| Formula | Theory | Remark | Reaction energy at infinite separation of the adsorbed species [eV] |
|---|---|---|---|
| dissociation of adsorbed CH$_3$CH$_2$CHCH$_2$ into adsorbed CH$_3$CHCHCH$_2$ and H on Ir(211) | optB88-vdW//rev-vdW-DF2 | not checked against measurements | -0.77 |